According to r2SCAN+rVV10, the (11-20) surface of TaFeB4 (P6/mmm) (6.2 Å film) has a magnetic moment per atom of 0.35 μB per atom.
According to DFT-PBEsol, the (10-10) surface of Cs2LiCrBr6 (P-3m1) (6.4 Å film) has a magnetic moment per atom of 0.30 μB per atom.
According to DFT-PBEsol, Pt2VSi3 (P-4m2) has a magnetic moment per atom of 0.12 μB per atom.
At the DFT (LDA) level, In2Pd4Ti3 (P-3m1) shows a magnetic moment per atom of 0.00 μB per atom.
At the GAM level, Cu3CaSiGe3O12 (R-3) shows a magnetic moment per atom of 0.15 μB per atom.
At the vdW-DF2 level, a (0001)-oriented film of SnGa2Mn2 (approximately 15 Å thick, indexed in the ordered unit cell, with Pb on the outermost Ga sites) shows a magnetic moment per atom of 0.90 μB per atom.
At the DFT-r2SCAN level, a (110) slab of AlIrMn2 (F-43m) (4.1 Å thin film) shows a magnetic moment per atom of 2.19 μB per atom.
According to DFT-PBEsol, Fe6SiGe (P4/mmm) has a magnetic moment per atom of 1.24 μB per atom.
According to PBEsol+SOC, a (100) slab of Cu2PuSi2 (I4/mmm) (3.9 Å thin film) (remark: not the ground state) has a magnetic moment per atom of 0.96 μB per atom.
According to DFT (LDA), a sheet of Cr2Te2BrI (Pmm2) (2 layers) has a magnetic moment per atom of 1.02 μB per atom.
According to SOGGA, Co2Ge (Pnma) has a magnetic moment per atom of 0.36 μB per atom.
At the r2SCAN+rVV10 level, a (11-20) slab of MnNaCs2H6 (P-3m1) (9.3 Å thin film) shows a magnetic moment per atom of 0.20 μB per atom.
At the DFT-HSE06 level, a (100) slab of NiPtFe2 (I4/mmm) (7.3 Å thin film) shows a magnetic moment per atom of 1.93 μB per atom.
At the DFT-HSE06 level, a (11-20) slab of TbCsS2 (R-3m) (8.1 Å thin film) shows a magnetic moment per atom of 1.50 μB per atom.
According to DFT-r2SCAN, NiCsC2N2Br (I4/mmm) has a magnetic moment per atom of 0.14 μB per atom.
According to HSE12s, a (100) slab of Fe5Mn2 (P-1) (8.7 Å thin film) has a magnetic moment per atom of 3.47 μB per atom.
According to MS-PBEl, VTiHfS4Te2 (Cm) has a magnetic moment per atom of 0.22 μB per atom.
At the HSEsol level, Ru2ScKO6 (Imm2) shows a magnetic moment per atom of 0.40 μB per atom.
At the DFT (LDA) level, a (111)-oriented film of Al3Dy (roughly 7 angstroms thick) (remark: doubtful) shows a magnetic moment per atom of 1.21 μB per atom.
At the DFT (LDA) level, a (110) slab of MnWTa2 (Fm-3m) (11.1 Å thin film) shows a magnetic moment per atom of 0.16 μB per atom.
At the DFT-r2SCAN level, a (110) slab of ZnIrCrTi (F-43m) (8.5 Å thin film) (remark: doubtful) shows a magnetic moment per atom of 0.77 μB per atom.
At the vdW-DF2 level, a (110) slab of Pt4CoFe5 (Pmmm) (6.5 Å thin film) shows a magnetic moment per atom of 1.72 μB per atom.
According to DFT-HSE06, Co5RuNi6Cu3 (P31m) has a magnetic moment per atom of 1.13 μB per atom.
According to DFT-r2SCAN, a (100) slab of MnCs2F2Cl4 (I4/mmm) (10.3 Å thin film) has a magnetic moment per atom of 0.33 μB per atom.